DFT results

| crystal | system | method | remark | E(initial) w.r.t. isolated passivated site (q = 0) + gas-phase H2 [eV] | ΔETS relative to a lone neutral passivated DB and H2 gas [eV] | final-state energy relative to the isolated neutral passivated site and gas-phase H2 [eV] |
|---|---|---|---|---|---|---|
| N DB with two Ga back bonds and one Al back bond near the Si3N4/Al0.25Ga0.75N interfaces on the polar faces | 0.9 Å into the Al0.25Ga0.75N from interface 2, the N face, (000-1), of Al0.25Ga0.75N against Si3N4, total charge 0, reaction: N-H + H′2 → N-H′ + HH′ | HSE06 | one path at one site in one model; not checked against measurements | 0.21 | 2.31 | 0.21 |